First-principles data

Crystal  Space group  Method  Remark  Magnetic moment [μB per atom]
K₅N₃Si  P1̄  DFT (r2SCAN)  the magnetic order is undecided  0.07
yttrium zirconate  P1̄  DFT (r2SCAN)  -  0.00
Al₂GeO₅  Cmcm  hybrid DFT (HSE06)  -  0.00
BaBiSbSe₂  P4/nmm  DFT (r2SCAN)  -  0.00
Fe₄H₂K₂Mn₇O₂₂  C2/m  r2SCAN+U  -  0.30
Co₃In₂P₄  Pm  r2SCAN+rVV10  the magnetic order is undecided  0.05
germanium ditelluride  Pa3̄  vdW-DF3-opt2  -  0.00
Y2In3N5  P3m1  DFT (r2SCAN)  -  0.01
AgBeLiS₄Si  I4̄  r2SCANh  -  0.00
AlGe₅  P1̄  DFT (r2SCAN)  -  0.00
Ir₂O₆Ti  Pbcn  DFT (r2SCAN)  -  0.00
BaKSb  F4̄3m  DFT (r2SCAN)  -  0.00
CoLuMn  Imma  DFT (r2SCAN)  -  1.32
As₂AuCl₂Cu₅Li₆O  P4/mmm  SCAN  -  0.00
diruthenium phosphide  Fm3̄m  DFT (r2SCAN)  -  0.00
CoNiPd₂  P2/m  DFT (r2SCAN)  -  0.83